Simulation summary

compound	space group	lab value	theory	result
H₄O₄PtTh₃	P4/mmm	-	r2SCAN	density 10.92 g/cm³; energy above competing phases 75 meV/atom; cohesive energy 5.99 eV/atom; states at Fermi level 0.15 per eV per atom
Sr2CrRuO6	P4/mcc	-	r2SCAN+U	density 5.98 g/cm³; energy above competing phases 26 meV/atom
cubic AlLaO₃	Pm3̄m	AlLaO3 (pseudocubic perovskite, R-3c): density = 6.51 g/cm³ (single crystal, 298 K)	r2SCAN	density 6.54 g/cm³; energy above competing phases -67 meV/atom; cohesive energy 6.82 eV/atom
ScMnInBi3	P3m1	-	r2SCAN+rVV10	density 8.60 g/cm³; energy above competing phases 36 meV/atom; cohesive energy 3.28 eV/atom; states at Fermi level 0.34 per eV per atom
Fe₆GaSn₂Ta₃	Immm	-	r2SCAN	density 11.52 g/cm³; energy above competing phases 69 meV/atom; cohesive energy 5.16 eV/atom; states at Fermi level 0.45 per eV per atom
Au₅O₄V	P1̄	-	r2SCAN+U	density 11.55 g/cm³; energy above competing phases 44 meV/atom; states at Fermi level 0.12 per eV per atom
Rh₃SbTe₅	P2/m	-	r2SCAN+rVV10	density 8.37 g/cm³; energy above competing phases 18 meV/atom; cohesive energy 4.13 eV/atom; states at Fermi level 0.29 per eV per atom
ordered In₀.₅Ga₀.₅BO₃	R3̄	-	r2SCAN	density 5.29 g/cm³; energy above competing phases -2 meV/atom; cohesive energy 5.78 eV/atom